DFT results

Q: What does r2SCAN meta-GGA give for an In atom (bonded to 5 O; 2.89 Å from the defect) at interstitial H (charge -1; as H on metal; nearest metals In at 1.8 Å, In at 1.9 Å, In at 2.9 Å, In at 3.0 Å and Ga at 3.7 Å) in amorphous In-Ga oxide (In:Ga = 2:1) (remark: not checked against measurements; a learned potential made the glass; usually not the lowest form at this charge; without the cell's charged background, about 0.2 eV higher per unit of positive charge; with the core hole its sign may differ)?
A: The initial-state indium 1s core-electron binding energy minus its mean value in the film without defects is -0.08 eV and the initial-state In 1s core-level binding energy shift relative to the same atom in the defect-free structure is -0.37 eV.

Task: estimate the r2SCAN meta-GGA result for an In atom (bonded to 6 O; 3.88 Å from the defect) at an O vacancy (charge 0; the missing O was bonded to 2 In and 2 Ga; nearest metals Ga at 1.7 Å, In at 2.3 Å, Ga at 2.4 Å, In at 2.5 Å and Ga at 3.5 Å) in amorphous In-Ga oxide (In:Ga = 3:1) (remark: not checked against measurements; a learned potential made the glass; the structure isn't a minimum in HSE06; it may ionize in a larger cell; with the core hole its sign may differ).
Answer: initial-state indium 1s core-electron binding energy minus its mean value in the film without defects 0.14 eV and initial-state In 1s core-level binding energy shift relative to the same atom in the defect-free structure 0.09 eV

Task: estimate the r2SCAN meta-GGA result for an In atom (neighbours O at 2.16, 2.21, 2.23, 2.25 and 2.32 Å; H at 1.80 Å; nearest metal Zn at 2.98 Å; 1.8 Å from the defect) at interstitial H (charge -1; as H on metal; nearest metals In at 1.8 Å, In at 2.7 Å, Zn at 2.9 Å, In at 2.9 Å and Zn at 3.5 Å) in amorphous indium zinc oxide with an atomic In:Zn ratio of 1:1 (remark: not checked against measurements; a learned potential made the glass; the structure isn't a minimum in HSE06; usually not the lowest form at this charge; without the cell's charged background, about 0.2 eV higher per unit of positive charge; with the core hole its sign may differ).
Answer: initial-state indium 1s core-electron binding energy minus its mean value in the film without defects -0.24 eV and initial-state In 1s core-level binding energy shift relative to the same atom in the defect-free structure -0.52 eV

Q: What does r2SCAN meta-GGA give for an In atom (bonded to 4 O and 1 H; to 5 O without the defect; 1.87 Å from the defect) at interstitial H (charge -1; as H on metal; nearest metals Zn at 1.7 Å, In at 1.9 Å, Zn at 2.2 Å, Zn at 3.3 Å and In at 3.5 Å) in amorphous multicomponent oxide with In, Ga and Zn cations in a mole ratio of 5:1:6 (remark: not checked against measurements; a learned potential made the glass; usually not the lowest form at this charge; without the cell's charged background, about 0.2 eV higher per unit of positive charge; with the core hole its sign may differ)?
A: The initial-state indium 1s core-electron binding energy minus its mean value in the film without defects is 0.02 eV and the initial-state In 1s core-level binding energy shift relative to the same atom in the defect-free structure is -0.53 eV.

Task: estimate the r2SCAN meta-GGA result for an In atom (bonded to 6 O; 3.78 Å from the defect) at an O vacancy (charge +2; the missing O was bonded to 2 In and 1 Ga; nearest metals Ga at 2.1 Å, In at 2.2 Å, In at 2.3 Å, In at 3.2 Å and Zn at 3.3 Å) in amorphous multicomponent oxide with In, Ga and Zn cations in a mole ratio of 3:1:1 (remark: not checked against measurements; a learned potential made the glass; includes a lasting rearrangement of the glass; without the cell's charged background, about 0.2 eV higher per unit of positive charge; with the core hole its sign may differ).
Answer: initial-state indium 1s core-electron binding energy minus its mean value in the film without defects -0.14 eV and initial-state In 1s core-level binding energy shift relative to the same atom in the defect-free structure -0.31 eV

Task: estimate the r2SCAN meta-GGA result for an In atom (with a share of the trapped electrons; neighbours O at 2.20, 2.28, 2.29 and 2.38 Å; H at 1.83 Å; nearest metal Ga at 2.63 Å; 1.83 Å from the defect) at an O vacancy with one H 2.8 Å away (charge -1; as H on metal; the missing O was bonded to 1 In, 1 Ga and 2 Zn; the metals nearest to the vacant site are Ga at 1.5 Å, In at 1.8 Å, Zn at 2.7 Å, Zn at 2.9 Å and Zn at 3.0 Å) in amorphous In-Ga-Zn oxide (In:Ga:Zn = 3:1:2) (remark: not checked against measurements; a learned potential made the glass; it may ionize in a larger cell; metals trap two of the electrons, and in HSE06 such forms are almost never as stable as charge +1; without the cell's charged background, about 0.2 eV higher per unit of positive charge; with the core hole its sign may differ).
Answer: initial-state indium 1s core-electron binding energy minus its mean value in the film without defects -0.18 eV and initial-state In 1s core-level binding energy shift relative to the same atom in the defect-free structure -0.33 eV

Q: What does r2SCAN meta-GGA give for an In atom (bonded to 5 O; 3.37 Å from the defect) at an O vacancy (charge 0; the missing O was bonded to 1 In and 3 Zn; nearest metals Zn at 1.7 Å, Zn at 1.7 Å, Zn at 1.7 Å, In at 2.5 Å and In at 3.4 Å) in amorphous indium zinc oxide with an atomic In:Zn ratio of 1:5 (remark: not checked against measurements; a learned potential made the glass; with the core hole its sign may differ)?
A: The initial-state indium 1s core-electron binding energy minus its mean value in the film without defects is 0.06 eV and the initial-state In 1s core-level binding energy shift relative to the same atom in the defect-free structure is -0.02 eV.

Task: estimate the r2SCAN meta-GGA result for an In atom (bonded to 6 O; to 5 O without the defect; 2.49 Å from the defect) at interstitial H (charge +1; as a hydroxyl; nearest metals Ga at 2.4 Å, In at 2.5 Å, In at 2.5 Å, Zn at 2.7 Å and Ga at 2.9 Å) in amorphous multicomponent oxide with In, Ga and Zn cations in a mole ratio of 1:3:2 (remark: not checked against measurements; a learned potential made the glass; without the cell's charged background, about 0.2 eV higher per unit of positive charge; with the core hole its sign may differ).
Answer: initial-state indium 1s core-electron binding energy minus its mean value in the film without defects 0.37 eV and initial-state In 1s core-level binding energy shift relative to the same atom in the defect-free structure 0.01 eV

Q: What does r2SCAN meta-GGA give for an In atom (bonded to 6 O; 3.27 Å from the defect) at interstitial H (charge -1; as H on metal; nearest metals Zn at 1.6 Å, Ga at 1.8 Å, In at 2.8 Å, In at 3.1 Å and In at 3.3 Å) in amorphous multicomponent oxide with In, Ga and Zn cations in a mole ratio of 2:1:2 (remark: not checked against measurements; a learned potential made the glass; usually not the lowest form at this charge; without the cell's charged background, about 0.2 eV higher per unit of positive charge; with the core hole its sign may differ)?
A: The initial-state indium 1s core-electron binding energy minus its mean value in the film without defects is 0.38 eV and the initial-state In 1s core-level binding energy shift relative to the same atom in the defect-free structure is 0.03 eV.

Task: estimate the r2SCAN meta-GGA result for an In atom (bonded to 5 O; 2.82 Å from the defect) at interstitial H (charge +1; as a hydroxyl; nearest metals In at 2.6 Å, In at 2.6 Å, In at 2.6 Å, In at 2.8 Å and In at 3.4 Å) in amorphous In-Zn oxide (In:Zn = 5:1) (remark: not checked against measurements; a learned potential made the glass; without the cell's charged background, about 0.2 eV higher per unit of positive charge; with the core hole its sign may differ).
Answer: initial-state indium 1s core-electron binding energy minus its mean value in the film without defects -0.19 eV and initial-state In 1s core-level binding energy shift relative to the same atom in the defect-free structure 0.03 eV

Q: What does r2SCAN meta-GGA give for an In atom (bonded to 5 O; 3.41 Å from the defect) at an O vacancy holding two H (charge +2; as one H on metal and a hydroxyl; the missing O was bonded to 2 In, 1 Ga and 1 Zn; nearest metals In at 2.2 Å, Zn at 2.2 Å, In at 2.3 Å, Ga at 2.3 Å and In at 3.4 Å) in amorphous In-Ga-Zn oxide (In:Ga:Zn = 5:1:3) (remark: not checked against measurements; a learned potential made the glass; without the cell's charged background, about 0.2 eV higher per unit of positive charge; with the core hole its sign may differ)?
A: The initial-state indium 1s core-electron binding energy minus its mean value in the film without defects is 0.09 eV and the initial-state In 1s core-level binding energy shift relative to the same atom in the defect-free structure is 0.15 eV.

Q: What does r2SCAN meta-GGA give for an In atom (with a share of the trapped electrons; neighbours O at 2.08, 2.10, 2.11 and 2.20 Å; nearest metal In at 2.86 Å; 2.07 Å from the defect) at an O vacancy (charge 0; the missing O was bonded to 2 In and 1 Zn; nearest metals In at 1.8 Å, Zn at 2.0 Å, In at 2.1 Å, In at 3.5 Å and Ga at 3.5 Å) in amorphous In-Ga-Zn oxide (In:Ga:Zn = 4:2:3) (remark: not checked against measurements; a learned potential made the glass; with the core hole its sign may differ)?
A: The initial-state indium 1s core-electron binding energy minus its mean value in the film without defects is 0.24 eV and the initial-state In 1s core-level binding energy shift relative to the same atom in the defect-free structure is 0.43 eV.